Formula; System; Method; Remark; Hf 4f7/2 photoelectron peak position on a vacuum-referenced binding-energy scale calibrated with one experimental line [eV]
HfO2(-111) (monoclinic, hydroxylated, 2.3 terminal OH nm⁻² + 2.3 bridging OH nm⁻²); "surface Hf atom (bonded to 7 O; 2.2 Å below the surface's top heavy atom; one of 3 alike)"; PBEsol ΔSCF on r2SCAN+rVV10 geometries; "its lab check passed, but had no case like this; its calibration, in a metal, may not carry over; less sure for a transition metal in a compound"; 21.22